Calculated properties

With r²SCAN, we obtain for Cr4P3 [C2/m] a mean Bader basin volume (Cr) of 10.3 Å³ and a mean Bader basin volume (P) of 18.5 Å³.